{"compound": "Sc2S2O6ClF", "space_group": "No. 6", "method": "DFT (PBEsol)", "remark": "doubtful", "conduction-band effective mass [m_0]": 1.87}
{"compound": "As4Se3SBr4", "space_group": "No. 8", "method": "rVV10", "conduction-band effective mass [m_0]": 0.23}
{"compound": "FrCs3CuBr3", "space_group": "Amm2", "method": "DFT (r2SCAN)", "conduction-band effective mass [m_0]": 0.60}
{"compound": "AgCu3O2", "space_group": "No. 3", "method": "MGGAC", "conduction-band effective mass [m_0]": 1.71}
{"compound": "Ca3ZnN2O", "space_group": "No. 123", "method": "DFT (LDA)", "conduction-band effective mass [m_0]": 1.02}
{"compound": "Rb3AuI2", "space_group": "No. 71", "method": "DFT (r2SCAN)", "remark": "doubtful", "conduction-band effective mass [m_0]": 1.13}
{"compound": "SrCdS2O8", "space_group": "R-3", "method": "PBEsol+D3(BJ)", "conduction-band effective mass [m_0]": 0.57}
{"compound": "KLi2F3", "space_group": "Immm", "method": "MS1", "conduction-band effective mass [m_0]": 0.65}
{"compound": "Cs2CdCl2Br2", "space_group": "No. 139", "method": "WC", "conduction-band effective mass [m_0]": 0.47}
{"compound": "Y4AlGa3O12", "space_group": "P-1", "method": "DFT (r2SCAN)", "conduction-band effective mass [m_0]": 0.50}
{"compound": "LuTaSe4", "space_group": "P2/c", "method": "HSE03", "remark": "doubtful", "conduction-band effective mass [m_0]": 1.13}
{"compound": "ZnAlBO4", "space_group": "No. 82", "method": "DFT (PBEsol)", "conduction-band effective mass [m_0]": 0.43}
{"compound": "YSc2InN4", "space_group": "No. 160", "method": "TM", "conduction-band effective mass [m_0]": 0.41}
{"compound": "SnPbAuI7", "space_group": "No. 1", "method": "DFT (PBEsol)", "remark": "doubtful", "conduction-band effective mass [m_0]": 0.44}
{"compound": "ordered Sr2MgSb1.5As0.5", "space_group": "No. 8", "method": "WC", "conduction-band effective mass [m_0]": 0.28}
{"compound": "Ag2HgZrTe4", "space_group": "No. 121", "method": "DFT (r2SCAN)", "conduction-band effective mass [m_0]": 0.34}
{"compound": "Ra2YPO6", "space_group": "No. 225", "method": "DFT (PBEsol)", "remark": "doubtful", "conduction-band effective mass [m_0]": 1.24}
{"compound": "Li2BrClF8", "space_group": "No. 81", "method": "TASK", "remark": "doubtful", "conduction-band effective mass [m_0]": 8.08}
{"compound": "BeCd3Te3Se", "space_group": "No. 160", "method": "DFT (PBEsol)", "conduction-band effective mass [m_0]": 0.10}
{"compound": "ordered GaP0.4As0.4Sb0.2", "space_group": "No. 44", "method": "DFT (LDA)", "conduction-band effective mass [m_0]": 0.05}
{"compound": "BiSbSe2Te", "space_group": "No. 8", "method": "rVV10", "remark": "doubtful: the gap is so narrow that the bands may be inverted", "conduction-band effective mass [m_0]": 0.19}
{"compound": "In2Al5As7", "space_group": "No. 160", "method": "DFT (r2SCAN)", "remark": "doubtful", "conduction-band effective mass [m_0]": 0.34}
{"compound": "BaAs2Sb", "space_group": "No. 12", "method": "HISS", "conduction-band effective mass [m_0]": 0.32}
{"compound": "SrBaMgPAs", "space_group": "No. 36", "method": "r²SCAN+D3(BJ)", "conduction-band effective mass [m_0]": 0.48}